Calculated properties

WMo6 in I4/mmm, no. 139, niobium incorporated on the molybdenum sublattice (site 3 of 3), with 16.7% niobium / r2SCAN / lattice constant a: 3.170 Å / lattice constant c: 22.27 Å / mean distance from the doped site to its 8 nearest neighbours: 2.787 Å / change in volume per atom: 2.024 %
Fe8Co2Si in C2/m, no. 12, (1 0 0) slab, film thickness 20.6 Å / PET-OMat-S (machine-learned potential) / surface energy: 2.8 J/m²